Computed values

AlPdIrZr [#216], neutral Zr-on-Pd antisite (Zr_Pd), 32-atom simulation cell, with respect to the elemental phases by r2SCAN meta-GGA -> E_f 1.27 eV
Zn2Cd3S3Se2 [#44], neutral interstitial Li (Li_i), 30-atom simulation cell, with respect to the elemental phases by PET-OMAD-S (machine-learned potential) -> E_f -0.69 eV
Ru9WTa2 [#123], neutral Ta-on-W antisite (Ta_W), 48-atom simulation cell, with respect to the elemental phases by r2SCAN meta-GGA -> E_f -0.72 eV
Al6Cu2CoRu [#156], neutral interstitial H (H_i), 30-atom simulation cell, with respect to the elemental phases by optB88-vdW (remark: doubtful: it includes the strain energy of another functional's geometry) -> E_f 0.20 eV
Sn6Ag12Au [#148], neutral interstitial O (O_i), 38-atom simulation cell, with respect to the elemental phases by BEEF-vdW (remark: doubtful: it includes the strain energy of another functional's geometry) -> E_f 0.33 eV
PtBa4O6 [#167], neutral O vacancy (V_O), 44-atom simulation cell, with respect to the elemental phases by r2SCAN meta-GGA -> E_f 2.97 eV
W2TaTi [#164], neutral W vacancy (V_W) (next to 4 Ta, 3 Ti and 1 W), 36-atom simulation cell, with respect to the elemental phases by r2SCAN+SOC (remark: doubtful: it includes the strain energy of another functional's geometry) -> E_f 2.83 eV
quadruple perovskite CdCu3Fe4O12, neutral O vacancy (V_O), 40-atom simulation cell, with respect to the elemental phases by GGA-PBEsol (remark: doubtful) -> E_f 2.43 eV
Ga2RaSiSe6 [#1], neutral interstitial Cu (Cu_i), 30-atom simulation cell, with respect to the elemental phases by r2SCAN+D4 (remark: doubtful: it includes the strain energy of another functional's geometry) -> E_f 2.19 eV
ZrHf2S4Te2 [#156], neutral Hf-on-Zr antisite (Hf_Zr), 36-atom simulation cell, with respect to the elemental phases by r2SCAN+D3(BJ) -> E_f 0.11 eV
Hf2TiZrO8 [I-4], neutral Hf-on-Zr antisite, 48-atom cell, from the pure elements by r2SCAN+D3(BJ)-ATM (remark: doubtful: it includes the strain energy of another functional's geometry) -> E_f -0.10 eV
Ag2Ba4O [#11], neutral Ba vacancy (V_Ba) (14-fold site), 28-atom simulation cell, with respect to the elemental phases by r2SCAN meta-GGA -> E_f 1.74 eV